First-principles data

Formula & Symmetry & Case & Functional & Remark & Formation energy [eV] \\
\hline
ordered WS$_{0.5}$Se$_{1.5}$ & P3m1 & neutral native W interstitial, pure-element reservoirs, 48-atom supercell & LAK & doubtful: it includes the strain energy of another functional's geometry & 5.99 \\
Y$_{4}$InSnC$_{2}$ & P$\bar{6}$m2 & neutral native Sn interstitial, pure-element reservoirs, 32-atom supercell & r2SCAN & doubtful: a reported test of magnetic order or of stability may not show what is said of it & -1.03 \\
Cd$_{2}$HgSeTe$_{2}$ & C2 & neutral vacancy on the Hg sublattice, pure-element reservoirs, 24-atom supercell & TM & doubtful: it includes the strain energy of another functional's geometry & 1.54 \\
FeCo$_{2}$PtN & P4/mmm & neutral H at an interstitial site, pure-element reservoirs, 30-atom supercell & r2SCAN & - & 0.44 \\
Sc$_{4}$Ga$_{3}$Si & Pmm2 & neutral vacancy on the Si sublattice, pure-element reservoirs, 32-atom supercell & r2SCAN+SOC & - & 2.83 \\
Sr$_{2}$Au$_{3}$ZnGa$_{4}$ & P$\bar{4}$m2 & neutral vacancy on the Sr sublattice, pure-element reservoirs, 40-atom supercell & PBEsol & - & 3.49 \\
LaPt$_{2}$Ag$_{3}$ & P6/mmm & neutral vacancy on the La sublattice, pure-element reservoirs, 36-atom supercell & r2SCAN+D3(BJ)+SOC & doubtful: it includes the strain energy of another functional's geometry & 5.45 \\
Mn$_{11}$Si$_{5}$ & Pm$\bar{3}$m & neutral Mn on the Si site (site 3 of 3), 32-atom cell, Si-rich growth conditions & PBEsol & doubtful & 1.99 \\